First-principles data

When Mg2Ni3O8 [C2/m] is calculated with r2SCAN+U, the electron mass (along b) is 1.2 m_e, the electron mass (at 3° from a) is 1.5 m_e and the electron mass (at 3° from the normal to the ab plane) is 6.5 m_e.